{"compound": "tetragonal tungsten(VI) oxide", "space_group": "P4/ncc, No. 130", "method": "r2SCAN", "remark": "without LO-TO splitting", "ω_max(Γ) [cm-1]": 1078}
{"compound": "L12 TiPd₃", "space_group": "Pm-3m, No. 221", "system": "(001) plane strained biaxially by +1%", "method": "SevenNet-l3i5 (machine-learned potential)", "remark": "without LO-TO splitting", "ω_max(Γ) [cm-1]": 212}
{"compound": "Cd1 Pb2 S4 Sn1", "space_group": "R-3m, No. 166", "system": "cell parameters taken from Pb₂CdSnSe₄", "method": "r2SCAN", "remark": "without LO-TO splitting", "ω_max(Γ) [cm-1]": 215}
{"compound": "AgZn2InS4", "space_group": "I-42m", "method": "PET-MAD-S 1.6 (machine-learned potential)", "remark": "without LO-TO splitting", "ω_max(Γ) [cm-1]": 326}
{"compound": "Mn1 Nb1", "space_group": "Pm-3m, No. 221", "method": "PET-OMat-S (machine-learned potential)", "remark": "without LO-TO splitting", "ω_max(Γ) [cm-1]": 224}
{"compound": "Ba2WO4", "space_group": "I4/mmm", "method": "r2SCAN", "remark": "without LO-TO splitting", "ω_max(Γ) [cm-1]": 599}
{"compound": "Cs1 K1 Se1", "space_group": "P4₂/mmc, No. 131", "method": "HSE06", "remark": "without LO-TO splitting", "ω_max(Γ) [cm-1]": 115}
{"compound": "Al1 Cu2 Ti3", "space_group": "P4/mmm, No. 123", "method": "PBEsol", "remark": "without LO-TO splitting", "ω_max(Γ) [cm-1]": 323}